According to r²SCAN, tetragonal Al4Ga3MgCa2 (P-4m2, #115) has a formation energy of -0.33 eV/atom.

According to r²SCAN, orthorhombic ZnNiLa2Ge4 (Amm2, #38) has a formation energy of -0.72 eV/atom.

At the r²SCAN level, cubic ZnRh2Si (Fm-3m, #225) shows a formation energy of -0.69 eV/atom.

According to r²SCAN, tetragonal CuAgOTe (P4/nmm, #129) has a formation energy of -0.27 eV/atom.

According to r²SCAN+rVV10, trigonal CaCs3Ge2Br9 (P-3m1, #164) has a formation energy of -1.55 eV/atom.

According to r²SCAN+rVV10, monoclinic Cr2ScRb3Se6 (C2/m, #12) has a formation energy of -1.34 eV/atom.

At the r²SCAN+rVV10 level, KIn2AcI6 (R3) shows a formation energy of -1.20 eV/atom.

According to r²SCAN, Ba6Tc3O14 (P3) has a formation energy of -2.42 eV/atom.

According to r²SCAN+rVV10, monoclinic La6P2N (P2_1/c, #14) has a formation energy of -1.13 eV/atom.

According to r²SCAN, monoclinic K2NbF7 (potassium heptafluoroniobate) (P2_1/c, #14) has a formation energy of -3.38 eV/atom.

At the r²SCAN level, Ti3Ru (Immm) shows a formation energy of -0.43 eV/atom.

According to r²SCAN, tetragonal NiCo2S4 (nickel cobalt sulfide) (P4_122, #91) has a formation energy of -0.50 eV/atom.

According to r²SCAN, BaNi2Al2 (P4/nmm) has a formation energy of -0.24 eV/atom.

According to r²SCAN, monoclinic RhNa3F7 (Cm, #8) has a formation energy of -2.43 eV/atom.

At the r²SCAN level, tetragonal ZnMnZr2 (P4/mmm, #123) shows a formation energy of -0.13 eV/atom.

According to r²SCAN, trigonal Al2MgGe2 (P-3m1, #164) has a formation energy of -0.13 eV/atom.

According to r²SCAN+rVV10, orthorhombic H3O4SF (Pnma, #62) has a formation energy of -1.35 eV/atom.

At the r²SCAN level, monoclinic Rh3Zr4Ge (Pm, #6) shows a formation energy of -0.82 eV/atom.

At the r²SCAN level, tetragonal AgTaHf2 (P4/mmm, #123) shows a formation energy of 0.02 eV/atom.

At the r²SCAN level, Pt5AlSn (P4/mmm) shows a formation energy of -0.58 eV/atom.

According to r²SCAN+rVV10, monoclinic TiAu2Te3 (C2/m, #12) has a formation energy of -0.38 eV/atom.

According to r²SCAN+rVV10, PuBr2Cl5 (C2/m) has a formation energy of -1.22 eV/atom.

According to r²SCAN, orthorhombic SnAu3Ca4 (Pmm2, #25) has a formation energy of -0.79 eV/atom.

According to r²SCAN+U, monoclinic Mn3Tl2F8 (C2/m, #12) has a formation energy of -2.61 eV/atom.

According to r²SCAN, monoclinic Ag4Mg7La3 (C2/m, #12) has a formation energy of -0.21 eV/atom.

At the r²SCAN level, trigonal InTlSiF6 (P3m1, #156) shows a formation energy of -2.81 eV/atom.

At the r²SCAN+rVV10 level, tetragonal CsTlCl3 (cesium thallium trichloride) (I4/m, #87) shows a formation energy of -1.62 eV/atom.

At the r²SCAN level, orthorhombic Pt3Ni3Co2 (Immm, #71) shows a formation energy of -0.11 eV/atom.

At the r²SCAN level, Li4Y3ThS8 (R-3m) shows a formation energy of -2.05 eV/atom.

According to r²SCAN, monoclinic Ga2Au6Ge (C2/m, #12) has a formation energy of -0.01 eV/atom.

At the r²SCAN level, trigonal Bi6AuZr10 (P-31m, #162) shows a formation energy of -0.48 eV/atom.

According to r²SCAN, rhombohedral Mo6PrS8 (R-3, #148) has a formation energy of -1.08 eV/atom.